Calculated properties

crystal & system & theory & remark & result \\
\hline
Ag substituting for Al at the Σ3 (112)[1-10] symmetric tilt grain boundary in CsCl-type NiAl & substituting on the most open Al site, one solute atom per 0.80 nm² & r²SCAN & not checked against measurements & bulk-to-segregation-site energy difference for the solute, substitutional in bulk NiAl as reference (negative = exothermic segregation) -0.14 eV \\
Cl substituting for Al at the coincidence interface of NiAl(110) with Ta-terminated WC-type TaN(0001) & substituting on the most open Al site, one solute atom per 1.51 nm², matched at 13:20 surface cells, rotated by 16.1°, TaN strained by 1.5% and -0.6% & r²SCAN & not checked against measurements; an idealized interface, with no sites tried inside the TaN & bulk-to-segregation-site energy difference for the solute, substitutional in bulk NiAl as reference (negative = exothermic segregation) -1.72 eV \\
Cl substituting for Al at the metastable form of the coincidence interface of NiAl(110) with N-terminated wurtzite AlN(000-1) & one solute atom per 0.93 nm², matched at 8:11 surface cells, rotated by 12.4°, AlN strained by 3.7% and -2.7% & r²SCAN & not checked against measurements; an idealized interface, with no sites tried inside the AlN; the clean interface may be only metastable; the solute relaxes over 1 Å off that site & min E_seg vs. substitutional solute in bulk NiAl (E_seg < 0: segregation favored) -2.84 eV \\
Si substituting for Al at the coincidence interface of NiAl(110) with two sheets of graphene & substituting on the most open Al site, one solute atom per 1.04 nm², matched at 9:20 surface cells, rotated by 30°, graphene strained by 0.8% and -1.2% & r²SCAN+rVV10 & not checked against measurements; an idealized interface, with no sites tried inside the graphene & bulk-to-segregation-site energy difference for the solute, substitutional in bulk NiAl as reference (negative = exothermic segregation) -0.30 eV \\
Cl on the Ni site at the coincidence interface between NiAl(110) and O-terminated α-quartz SiO₂(0001) & substituting for Ni 0.2 Å from the interface plane, towards the SiO2, one solute atom per 1.74 nm², matched at 15:8 surface cells, rotated by 30°, SiO2 strained by 2.9% and 0.8% & r²SCAN & not checked against measurements; an idealized interface, with no sites tried inside the SiO2; the partner has distorted; the solute relaxes over 1 Å off that site & bulk-to-segregation-site energy difference for the solute, substitutional in bulk NiAl as reference (negative = exothermic segregation) -5.32 eV \\
atom of phosphorus replacing aluminum at the coincidence interface joining the (110) face of NiAl to the (0001) face of ruthenium & substituting on the most compressed Al site, one solute atom per 0.93 nm², matched at 8:15 surface cells, rotated by 30°, Ru strained by -0.2% and -2.2% & r²SCAN & not checked against measurements; an idealized interface, with no sites tried inside the Ru & bulk-to-segregation-site energy difference for the solute, substitutional in bulk NiAl as reference (negative = exothermic segregation) -0.41 eV \\
Al substituting for Ni at the coincidence interface of NiAl(110) with bcc Ta(110) & substituting on the most open Ni site, one antisite atom per 0.70 nm², matched at 2:3 surface cells, rotated by 0°, Ta strained by 0.1% and 0.1% & r²SCAN & not checked against measurements; an idealized interface, with no sites tried inside the Ta & bulk-to-segregation-site energy difference for the solute, substitutional in bulk NiAl as reference (negative = exothermic segregation) -0.43 eV \\